DFT results

crystal & system & theory & remark & result \\
\hline
hydroxyl-covered m-HfO₂(1̄11) with terminal OH at 2.3/nm², bridging OH at 2.3/nm² and H₂O at 2.3/nm² & surface Hf atom (bonded to 6 O, and to O of the adsorbate; 2.0 Å below the adsorbate-free surface's top heavy atom) beside intact adsorbed acetylacetone (enol), coverage 0.76 per nm² & HSE06 ΔSCF on r2SCAN+rVV10 geometries & its lab check passed, but had no case like this; at best metastable, as a reacted form is lower; less sure for a transition metal in a compound & Hf 4f7/2 binding energy shift relative to the substrate peak 0.30 eV \\
pristine rutile GeO₂(110) after adsorption of 1.9 HBr/nm² & 1.07 nm² cell & HSE06//r2SCAN+rVV10 & sensitive to the slab's thickness & change in the vacuum level from the unmodified surface, with potentials aligned deep in the slab -0.25 eV \\